Calculated properties

compound; space group; case; functional; remark; result
α-Al2O3; R-3c; As on O's site, in its lowest form at each charge; hybrid DFT (HSE06); not checked against measurements; "charge-state transition level (0/−) referenced to the VBM 4.66 eV; pressure derivative of the (0/-1) level position above the valence-band maximum 19 meV/GPa; pressure coefficient of the (0/-1) transition level relative to the conduction band, as depth below the CBM 32 meV/GPa"
gas-phase dissociative electron attachment e⁻ + AlMe(NH2) → AlMe + NH2⁻; -; -; PBE0-D3(BJ)//ωB97X-D3(BJ); not checked against measurements; minimum energy thermochemically required for the reaction at 0 K 2.49 eV
clean (110) facet of Mo; -; trimethylindium adsorbed, 10 Pa gas pressure, 1.12 nm² cell; transition-state theory on r2SCAN+rVV10; -; common logarithm of the fraction of sites occupied by the intact molecule at equilibrium at 250 °C, disregarding reactions -6.6
amorphous SiO2 with 4.1 OH groups/nm²; -; "Mo atom (in a molecule with no bond to the surface; bonded to 4 N) of intact adsorbed Mo(NMe2)4, surface coverage 0.69 nm⁻²"; PBEsol ΔSCF on r2SCAN+rVV10 geometries; "not checked against measurements; one small patch, and a learned potential made the glass; the surface is metastable, as it has a lower form; at best metastable, as a reacted form is lower; less sure for a transition metal in a compound"; core-level Mo 3d5/2 binding-energy shift (relative to Mo bonded to 4 N in gaseous Mo(NMe2)4) 0.64 eV
monoclinic HfO2; P2_1/c; interstitial Au atom, net spin moment: 1 μB for charge +2, 0 μB for charge +1; HISS; "one charge is never the lowest (negative U); this method missed its lab check"; "charge-state transition level (2+/+) referenced to the VBM 2.74 eV; charge-state transition level (2+/+) under the CBM 3.83 eV"
reaction Ni(CH3)Cl* + H* → NiCl* + CH4* on the Al/Ni-terminated NiAl(110) surface; -; -; optB88-vdW//rev-vdW-DF2; this method puts whole depositions too far uphill; ΔrE for separately adsorbed species -0.33 eV
extra Ca atom in fluorosilicate glass (SiOF) with 7% F; -; electron chemical potential at midgap; HSE06 on r2SCAN geometries; "not checked against measurements; the glass is a bond-switching model"; q of the most stable charge state 2 e
rhombohedral YOF; R-3m; interstitial B; r2SCAN with HSE06 band edges; "a lower state may be missing; a charge may not be stable; the host's gap may be too narrow"; "charge-state transition level (0/−) referenced to the VBM 5.02 eV; charge-state transition level (0/−) under the CBM 1.62 eV; charge-state transition level (−/2−) referenced to the VBM 5.18 eV; charge-state transition level (−/2−) under the CBM 1.45 eV"
InGaZnO4 in a low-density amorphous state at 5.53 g/cm³; -; "O atom (neighbours Zn at 1.95 Å (which has 3 O), Zn at 2.06 Å (4 O), In at 2.14 Å (6 O), In at 2.14 Å (5 O); 2.73 Å from the defect) at an O vacancy (charge +1; the missing O was bonded to 2 In, 1 Ga and 1 Zn; nearest metals Ga at 1.7 Å, Zn at 2.0 Å, In at 2.5 Å, In at 2.9 Å and Ga at 3.2 Å)"; LAK on r2SCAN geometries; "not checked against measurements; a learned potential made the glass; this form is never the stable one in HSE06"; "¹⁷O isotropic hyperfine coupling constant -56.9 MHz; ¹⁷O hyperfine tensor eigenvalue closest to zero -47.8 MHz; intermediate-magnitude ¹⁷O A-tensor principal component -48.0 MHz; ¹⁷O hyperfine principal value (largest in magnitude) -74.9 MHz"
single gas-phase pair of neutral Ge and In atoms; -; projectile: In, target: Ge at rest, energy: lab frame, scattering: classical, potential: repulsive part, state: lowest found; scalar-relativistic r2SCAN; not checked against measurements; "Sn at 258 eV 551 eV Å²; Sn at 774 eV 1070 eV Å²; Sn at 2581 eV 1980 eV Å²"
clean Cu(111) single-crystal surface; -; ordered monolayer of the carboxylic acid C12H22O2 (R-COOH → RCOO* + ½ H2, R = undec-10-enyl), packing density 5.21 molecules/nm², 2 per supercell; rev-vdW-DF2; this kind of calculation missed its lab check; d_SAM (top uncoated-surface atom to top adsorbate atom, excl. H) 15.1 Å
orthorhombic Pca2₁ Hf0.5Zr0.5O2; -; epitaxially strained to the (001) plane of the polar phase at -3% biaxial strain, in its own lowest-energy orientation, single Hf16Zr16O64 SQS; DFT (r2SCAN); not checked against measurements; "minimum pseudocubic lattice parameter 4.899 Å; intermediate pseudocubic lattice constant 5.109 Å; longest pseudocubic axis 5.320 Å"
electron-impact ion-pair formation from gas-phase VO(NH2)3 yielding VO(NH2)2⁺ and NH2⁻; -; -; PBE0-D3(BJ)//ωB97X-D3(BJ); not checked against measurements; minimum energy thermochemically required for the reaction at 0 K 10.34 eV
gaseous Nb(NtBu)F3; -; name: (tert-butylimido)trifluoroniobium; ωB97M-V//ωB97X-D3(BJ); not checked against measurements; "ionisation energy (vertical) 10.02 eV; AIE 9.39 eV; adiabatic electron affinity EA_ad 0.88 eV; vertical electron detachment energy of the anion 1.97 eV"
cleavage of the Mo–O bond by HBr in water for the MoO2(OH)-OMoO2OH cluster model of MoO3; -; 3 additional explicit water molecules, 1 M preassociated etchant, incoming ligand binds to the metal first; r2SCAN-D4/SMD//B3LYP-D4; "this method missed its lab check; the vibrations don't confirm a saddle; includes the metal's uptake of water; the metal may hold too few waters; forms with a further bridge, which can be much lower, were left out"; Gibbs energy of the Mo–O cleavage transition state (TS2) at 25 °C measured from the reactants at infinite separation 32.0 kJ/mol
gas-phase dissociative ionization e⁻ + Mg(OH)(OMe) → Mg(OH) + OCH3⁺ (rearranged) + 2 e⁻; -; -; PBE0-D3(BJ)//ωB97X-D3(BJ); not checked against measurements; minimum energy thermochemically required for the reaction at 0 K 11.12 eV
cyclo[CCH2CCHCHCHCHCH]* → cyclo[CCCH2CCHCHCHCH]* + H* on Si-terminated PtSi(011) (b < a < c); -; -; RPBE//rev-vdW-DF2; not checked against measurements; ΔrE for separately adsorbed species 0.84 eV
an isolated pair of neutral Si and Ca atoms; -; lowest electronic state found, spin-unrestricted; scalar-relativistic r2SCAN; -; "expectation value of the total spin-squared operator S² at r = 1.6 Å 0.00; expectation value of the total spin-squared operator S² at r = 1.8 Å 0.00; expectation value of the total spin-squared operator S² at r = 2 Å 2.01; expectation value of the total spin-squared operator S² at r = 2.2 Å 2.48; expectation value of the total spin-squared operator S² at r = 2.4 Å 2.50"
β-Ga2O3; C2/m; Li-for-Ga substitution, charge -2, on the Ga site with 6 O at 1.94 to 2.07 Å, atom: Ga with 6 O at 1.87 to 2.16 Å, 3.0 Å from the defect; HSE06 ΔSCF on r2SCAN geometries; such values missed their lab check, which had only other elements; "Ga 2p core-level shift relative to the same site in the perfect crystal -1.00 eV; Ga 2p core-level binding energy shift relative to the average over Ga sites in the perfect crystal -1.05 eV"
Chevrel phase CaMo6S8; -; r²SCAN geometry; LAK + Boltzmann transport with a constant mean free path; the same calculation in r2SCAN missed its lab check; "nH(295 K) from the magnitude of the mean Hall coefficient 0.874 ×10²² cm⁻³; Hall mobility μH at 295 K per nanometer of mean free path 1.97 cm²/Vs"
rutile SnO2; P4_2/mnm; V_O, charge state +2; DFT (r2SCAN); "a lower structure may have been missed; this charge state may not be the stable one"; "radial distance r from the vacancy site to each of the 3 nearest Sn atoms 2.30 Å; minimum vacancy-to-oxygen distance d_min 2.46 Å"
(-111) twin interface in monoclinic ZrO2; -; -; hybrid DFT (HSE06); "from thin grains and few k-points, so it can be tenths of an eV off; the two grains' band edges are offset, which narrows the gap; may depend on the cell's size"; "calculated energy gap Eg 5.28 eV; highest occupied level minus bulk valence band maximum 0.00 eV; lowest unoccupied state relative to the bulk CB minimum 0.09 eV"
rutile-structured TiO2 with Ti-site Si substitution (2 in 8 f.u.); -; one quasirandom arrangement, vanishing stress tensor, sp. gr. Cm, ideal rutile crystal axes labeled so that a ≤ b; PBEsol on r2SCAN+rVV10 geometries; not checked against measurements; "site-averaged aa component of the Ti Born effective charge tensor 5.71 e; average Z*bb(Ti) 5.71 e; mean cc component of the Born effective charge tensor of Ti 6.82 e; site-averaged aa component of the Si Born effective charge tensor 4.23 e; average Z*bb(Si) 4.23 e; mean cc component of the Born effective charge tensor of Si 5.33 e"
the Σ53 (950)[001] symmetric tilt grain boundary in bcc W; -; -; DFT (r2SCAN); not checked against measurements; "W_sep (to plain, relaxed crystal faces) 5.04 J/m2; perfect-crystal cleavage energy for the planes of the boundary 7.95 J/m2"
gaseous tBuOH; -; name: tert-butanol; binary-encounter-Bethe (BEB) theory on Hartree-Fock orbitals with an ωB97M-V threshold; not checked against measurements; "k_ion (Maxwellian electrons, kBT = 2 eV) 1.4e-16 m³/s; k_ion (Maxwellian electrons, kBT = 3 eV) 1.5e-15 m³/s; k_ion (Maxwellian electrons, kBT = 5 eV) 1.2e-14 m³/s; k_ion (Maxwellian electrons, kBT = 10 eV) 7.2e-14 m³/s"
wurtzite Al0.83Sc0.17N with In on 2.08% of the cation sites; -; stress-free, one quasi-random Al39Sc8InN48 cell, single domain; hybrid DFT (HSE06); not checked against measurements; "elastic stiffness coefficient c11 (Voigt notation) 348 GPa; elastic stiffness coefficient c12 (Voigt notation) 144 GPa; elastic stiffness coefficient c13 (Voigt notation) 125 GPa; elastic stiffness coefficient c33 (Voigt notation) 287 GPa; elastic stiffness coefficient c44 (Voigt notation) 108 GPa"
dissociative electron attachment to gas-phase ScCl2Br yielding Br⁻ and ScCl2; -; -; B2GP-PLYP-D3(BJ)//ωB97X-D3(BJ); not checked against measurements; minimum energy thermochemically required for the reaction at 0 K 1.43 eV
Ir substituting for Al at the IrAl(110)/Ta-terminated WC-type TaN(0001) coincidence interface; -; Γ = 1/1.14 nm⁻² (antisite atoms), 9:16 surface-cell registry, azimuthal rotation 5.9°, TaN strained -0.4% and -4.2%; DFT (r2SCAN); "not checked against measurements; an idealized interface, with no sites tried inside the TaN"; energy change on moving the solute from a substitutional site in bulk IrAl to the most stable segregation site -2.52 eV
bare Ru(0001); -; "In atom (in C2H6In; bonded to 2 C, and to 3 Ru of the surface) of the adsorbed product of the step InMe3 → InMe2* + Me*, coverage 0.99 per nm²"; PBEsol ΔSCF on r2SCAN+rVV10 geometries; "its lab check passed, but had no case like this; its calibration, in a metal, may not carry over; the product may have lower forms"; In 3d5/2 binding energy (referenced to the Fermi level, calibrated to one measured line) 443.46 eV
aq. HO2⁻ oxidation of GeH3-SnH3 (Ge-Sn bond, cluster model for GeSn); -; one-step oxidation pathway at c_etchant = 1 M, model with 3 additional explicit H₂O; r2SCAN-D4/SMD//B3LYP-D4; this method missed its lab check; "G_rel of the reactant complex (RC) at 25 °C, with the infinitely separated reactants set to zero 20.0 kJ/mol; Gibbs energy of the transition state relative to the separated reactants (Ge-O forms, Sn-O forms, Ge-Sn breaks, O-O breaks and H transfer, 25 °C) 65.6 kJ/mol; Gibbs free energy change from the separated reactants to the product complex at 25 °C -321.2 kJ/mol"
SiF2I2 adsorbed on Ru/Si-terminated CsCl-type RuSi(110); -; -; rev-vdW-DF2; "this method missed its lab check; an adsorbed state has a lower form, perhaps behind a barrier"; "adsorption energy E_ads (negative = bound) -0.87 eV; formation energy referenced to gas-phase HF, SiH4, HI and H2 -4.63 eV"
interstitial hydrogen near the interface between amorphous HfO2 and monolayer WS2; -; 0.4 Å into the monolayer WS2 from interface 2, bonded to 1 O at charge +1, bonded to 1 Hf at charge -1; HISS; "one site in one model; shallow levels aren't counted"; charge state stable throughout the bandgap of single-layer WS2 1 e